Computed values

crystal, functional, remark, density of states within about 0.2 eV of the Fermi energy [states/eV per atom], spin polarization near E_F [%]
Heusler Co₂FeGe, r2SCAN meta-GGA, doubtful, 0.153, 98.67